Calculated properties

clean RuAl(110), surface Al atom (bonded to 6 Ru and 4 Al, and to C of the adsorbate; level with the adsorbate-free surface's top heavy atom) beside reacted Pt(MeCp)Me3 (split into C8H12Pt (on Al and Ru), CH3 (on Al and Ru) and H (on Ru)), coverage 1.00 per nm² | RPBE ΔSCF on r2SCAN+rVV10 geometries (remark: its lab check passed, but had no case like this; other products may be lower) | Al 2p3/2 relative binding energy (substrate line set to zero): 0.57 eV
clean NiAl(110), surface Al atom (bonded to 6 Ni and 4 Al, and to F of the adsorbate; 0.1 Å above the adsorbate-free surface's top heavy atom; one of 2 alike) beside reacted XeF2 (split into Xe (with no bond to the surface) and 2 × F (on Al)), coverage 1.08 per nm² | PBEsol ΔSCF on r2SCAN+rVV10 geometries (remark: its lab check passed, but had no case like this; other products may be lower) | Al 2p3/2 relative binding energy (substrate line set to zero): 0.49 eV
bare α-Al2O3(0001), surface Al atom (bonded to 3 O, and to C of the adsorbate; 0.4 Å above the adsorbate-free surface's top heavy atom) beside intact adsorbed ZnEt2, coverage 0.73 per nm² | HSE06 ΔSCF on r2SCAN+rVV10 geometries (remark: its lab check passed, but had no case like this; at best metastable, as a reacted form is lower) | Al 2p3/2 relative binding energy (substrate line set to zero): -0.05 eV
clean AlN(10-10), surface Al atom (bonded to 3 N, and to Cl of the adsorbate; 0.1 Å above the adsorbate-free surface's top heavy atom) beside reacted SiMe3Cl (split into C3H9Si (on Al and N) and Cl (on Al)), coverage 1.08 per nm² | r2SCAN ΔSCF on r2SCAN+rVV10 geometries (remark: its lab check passed, but had no case like this; other products may be lower) | Al 2p3/2 relative binding energy (substrate line set to zero): 1.07 eV | initial-state Al 2p3/2 chemical shift referenced to the substrate signal: 0.91 eV | Al 2p3/2 XPS shift due to final-state effects, measured from the substrate's own peak: 0.16 eV